DFT results

At the RPBE on rescaled r2SCAN geometries level, Cl interstitial migration in TiAlN<sub>2</sub> in I4<sub>1</sub>/amd, #141 (at the energy minimum Cl displaces one N atom and sits on its lattice site) (remark: not checked against measurements; the small cell strains the interstitial, raising its energy; the small cell strains the saddle, raising its energy; a lower path may have been missed; by separate channels that join only at a higher energy) shows an activation energy for migration in the (001) plane neglecting zero-point energy of 3.24 eV and a diffusion barrier in the (001) plane with r2SCAN zero-point correction of 3.23 eV. According to PBEsol on rescaled r2SCAN geometries, N interstitial migration in MoP in P-6m2, #187 (remark: not checked against measurements) has an activation energy for migration in the (001) plane neglecting zero-point energy of 2.06 eV and a diffusion barrier in the (001) plane with r2SCAN zero-point correction of 2.02 eV. At the r2SCAN+rVV10 on rescaled r2SCAN geometries level, S interstitial migration in NbAl<sub>3</sub> in I4/mmm, #139 (remark: not checked against measurements; reaching this path from the most stable site may cost more) shows an activation energy for migration in the (001) plane neglecting zero-point energy of 1.03 eV and a diffusion barrier in the (001) plane with r2SCAN zero-point correction of 1.00 eV. According to r2SCAN+rVV10 on rescaled r2SCAN geometries, Cl interstitial migration in Ti<sub>2</sub>AlN in P6<sub>3</sub>/mmc, #194 (remark: not checked against measurements) has an activation energy for migration in the (001) plane neglecting zero-point energy of 1.49 eV and a diffusion barrier in the (001) plane with r2SCAN zero-point correction of 1.47 eV. According to PBEsol on rescaled r2SCAN geometries, Cl interstitial migration in TaSi<sub>2</sub> in P6<sub>2</sub>22, #180 (remark: not checked against measurements) has an activation energy for migration in the (001) plane neglecting zero-point energy of 0.90 eV and a diffusion barrier in the (001) plane with r2SCAN zero-point correction of 0.89 eV. According to RPBE on rescaled r2SCAN geometries, He interstitial migration in Ta<sub>2</sub>N in P-31m, #162 (remark: not checked against measurements; reaching this path from the most stable site may cost more) has an activation energy for migration in the (001) plane neglecting zero-point energy of 0.24 eV and a diffusion barrier in the (001) plane with r2SCAN zero-point correction of 0.20 eV. At the r2SCAN+rVV10 on rescaled r2SCAN geometries level, C migration by the interstitial mechanism in Ta4N3 in I4/mmm (on the way C takes a site of N and pushes that atom out) (remark: not checked against measurements; a lower path may have been missed) shows an activation energy for migration in the (001) plane neglecting zero-point energy of 4.31 eV and a diffusion barrier in the (001) plane with r2SCAN zero-point correction of 4.28 eV.